PET-OMAD-S (machine-learned potential) gives AsB₃O₆ (No. 5) a modulus of rigidity (Hill average) of 36.10 GPa, a modulus of elasticity (Hill average) of 89.10 GPa, a Poisson's ratio (Voigt–Reuss–Hill average) of 0.234, a longitudinal wave velocity of the polycrystalline aggregate of 5.816 km s⁻¹, a polycrystalline shear wave velocity of 3.427 km s⁻¹ and a Debye temperature derived from elastic moduli of 508.6 K.